Calculated properties

Calculations on SrCa2Ga in P4/mmm with GGA-PBEsol (remark: without LO-TO splitting) yield a top optical phonon of 162 cm-1.
With r²SCAN+SOC, we obtain for neutral titanium on the ruthenium site (next to 8 Ru and 4 Ti) in tetragonal TiNbRu6 in P4/mmm (32-atom host supercell, chemical potentials taken from the elemental phases) (remark: doubtful: it includes the strain energy of another functional's geometry) a defect formation energy of -0.74 eV.
Calculations on a neutral As vacancy (site 3 of 3) in GaAl5PAs5 in R3 (24-atom cell, from the pure elements) with PET-OMat-S (machine-learned potential) yield a defect formation energy of 3.60 eV.
With GGA-PBEsol, we obtain for a (11-20) slab of rhombohedral La2CuSi in R3m (8.4-Å-thick slab) a work function of 3.05 eV.
With AM05, we obtain for a neutral hafnium-site vacancy (next to 6 C) in monoclinic Hf6ZrC3N4 in C2/m (periodic cell with 42 atoms) a density of states within about 0.4 eV of the Fermi level of 0.254 states/eV per atom.
With r²SCAN+rVV10, we obtain for a sheet of HfNAt in Pmmn (1 layer) (remark: doubtful: it includes the strain energy of another functional's geometry) an energy of formation of -1.68 eV/atom.
Calculations on the (10-11) surface of Ta6Fe7 in R-3m (12.3 Å film) with GGA-PBEsol yield a density of states within about 0.2 eV of the Fermi level of 1.222 states/eV per atom, a spin polarisation near the Fermi level of -8.93 % and a largest spin moment on one atom of 2.091 μB.
With HISS, we obtain for trigonal AuCu3Sn4 in P-3m1 a density of states within about 0.4 eV of the Fermi level of 0.270 states/eV per atom.
Calculations on tetragonal La2Ta4Si3GeC2 in I4mm with r²SCAN-L (remark: doubtful: it includes the strain energy of another functional's geometry) yield an energy of formation of -0.62 eV/atom.
With HSE06+D3(BJ), we obtain for V2SeS3H2 in Pm (remark: doubtful: it includes the strain energy of another functional's geometry) an energy of mixing from VSe2H and VS2H in the R3m structure of -0.327 meV/atom.
Calculations on a neutral oxygen interstitial in tetragonal CuAl4 in I4/mmm (periodic cell with 25 atoms) with GGA-PBEsol (remark: doubtful: the k-mesh, or the interpolation on it, may be too coarse) yield a density of states within about 0.4 eV of the Fermi level of 0.318 states/eV per atom.
With r²SCAN-L, we obtain for RhPt4Al5 in P4/m (remark: doubtful: it includes the strain energy of another functional's geometry) an energy of formation of -0.92 eV/atom.